According to GGA-PBE, Si4GeC3 (P-43m) has an E$_{mix}$ (ref. SiC and SiGe, both F$\bar{4}$3m) of 403.6 meV atom⁻¹.